Calculated properties

Task: estimate the transition-state theory on rev-vdW-DF2//r2SCAN+rVV10 result for the reaction PH3(g) → PH2* + H* (dissociative adsorption) at the two atoms of one dimer (bare Si and bare Si) on clean Si(001)-2×1 (2.36 nm² cell) (remark: r2SCAN+rVV10 missed its lab check on barriers).
Answer: log10 of the rate constant in s⁻¹ from the adsorbed state at 1000 °C 10.1

Task: estimate the transition-state theory on HSE06-D3(BJ)//r2SCAN+rVV10 result for the reaction O-H* + HfI4 → O-HfI3* + HI (first ligand exchange) on α-cristobalite SiO₂(101) with 4.9 single Si-OH groups per nm² (surface cell area 1.63 nm²) (remark: r2SCAN+rVV10 missed its lab check on barriers; a lower path may exist; the products lie above the transition state).
Answer: log10 of the rate constant in s⁻¹ from the adsorbed state at 100 °C 7.2, log10 of the rate constant in s⁻¹ from the adsorbed state at 200 °C 8.2, log10 of the rate constant in s⁻¹ from the adsorbed state at 300 °C 8.9 and log10 of the rate constant in s⁻¹ from the adsorbed state at 400 °C 9.3

Task: estimate the transition-state theory on rev-vdW-DF2//r2SCAN+rVV10 result for the reaction SnH4(g) → SnH3* + H* (dissociative adsorption) at neighbouring atoms of two dimers in one row (bare Ge and bare Ge) on bare Si(001)-2×1 surface (surface cell area 2.36 nm²) (remark: r2SCAN+rVV10 missed its lab check on barriers; a barrierless path may exist; a state with two lone dangling bonds may have a lower, spin-polarized form).
Answer: log10 of the rate constant in s⁻¹ from the adsorbed state at 800 °C 11.0 and log10 of the rate constant in s⁻¹ from the adsorbed state at 1000 °C 11.1